r2SCAN run on Ac₃PrRb₄O₈ (No. 166) finished: density-of-states mass of conduction electrons = 0.47 m_e, effective density of states at the conduction band edge at room temperature = 8.1e+18 per cm³, ΔE to next CB = 0.05 eV, hole effective mass mh* = 1.6 m_e, hole DOS effective mass = 2.6 m_e, effective valence band density of states (300 K) = 1.1e+20 per cm³
r2SCAN+U run on CaTiMoP₃O₁₂ (No. 161) finished: density-of-states mass of conduction electrons = 20 m_e, effective density of states at the conduction band edge at room temperature = 2.3e+21 per cm³, spacing of the two lowest conduction bands in the spin channel of the CBM = 0.03 eV, hole DOS effective mass = 30 m_e, effective valence band density of states (300 K) = 4e+21 per cm³, splitting between the top valence band and the next same-spin band = 0.00 eV